formula  symmetry  case  theory  density of electronic states g(E) within roughly 0.4 eV on either side of the Fermi level [states/eV per atom]
Pt2Al3  P-3m1  Zr substituting for Al (6-fold site), 1 in 18  PBEsol  0.231